Calculated properties

formula & symmetry & case & theory & net spin moment [μB per atom] \\
\hline
SrCuCo2F8 (strontium copper cobalt fluoride) & #65 & (010) face, 10.8 Å film & PBEsol+U & 0.58 \\
Mn4Fe2Pt2PdNi & #107 & - & DFT-r2SCAN & 2.37 \\
FePdNi4 intermetallic & #12 & (100) face, 11.3 Å film & DFT-PBEsol & 0.96 \\
HfVO4 (hafnium vanadium oxide) & #12 & - & vdW-DF-cx & 0.17 \\